Computed values

compound	symmetry	functional	result
C4Ca3Ni	No. 12	r2SCAN	avg. Bader charge (Ca) 1.41 e; avg. Bader charge (Ni) -0.33 e; avg. Bader charge (C) -0.97 e
Ca8GaGe2	No. 12	r2SCAN	volume per atom 30.6 Å^3/atom
C6Cs2FeKN6	No. 14	r2SCAN shifted to the HSE06 gap	zero-frequency electronic refractive index 1.58; ε_inf 2.49; index of refraction at 589 nm 1.60; long-wavelength birefringence 0.010; 589 nm birefringence 0.011; Abbe value 41
K4S4V	No. 137	r2SCAN+rVV10	mean V spin moment together with the spin it induces in its surroundings 1 Bohr magnetons
trigonal F6GeRb2	-	r2SCAN shifted to the HSE06 gap	direct optical absorption onset E_onset at 1 μm⁻¹ 9.02 eV; theoretical onset energy in excess of the band gap E_g 0.33 eV; direct optical absorption onset E_onset at 10 μm⁻¹ 9.48 eV; direct contribution to the absorption coefficient at 589 nm 0.00 per μm; limiting efficiency of a 0.5-micrometre-thick solar cell based on the direct absorption spectrum 0.0 %
Lu2O5Ti	No. 63	r2SCAN	hull distance 64 meV per atom; E_coh 7.08 eV atom⁻¹; calculated density 7.15 g/cm3
Al5CuIr4	No. 123	r2SCAN	electronic density of states at the Fermi level N(E_F) 0.19 per eV per atom
Rb2CrBr4Cl2	Cmme	HSE06	theoretical direct gap E_g^dir 0.31 eV